With first-order quasi-harmonic phonons in HSE06+D3 (with r2SCAN's k-mesh correction), we obtain for Bi2HgO4 (space group C2/m) a volume at 300 K with vibrations by HSE06 of 16.79 Å³ per atom and a share of the positive part of the expansion at 300 K that modes with a negative Grüneisen parameter cancel, by HSE06 of 1 %.